{"formula": "alpha-quartz SiO2", "case": "complex of a substitutional aluminum impurity at the silicon site and a substitutional magnesium impurity at the silicon site, in its lowest form at each charge", "xc": "HSE06", "remark": "the pair may not be bound; not checked against measurements", "V_rel (q = -2, EF = VBM) [Å3]": 25.7, "relaxation volume (charge state -2, electron reservoir at the CBM) [Å3]": -8.0}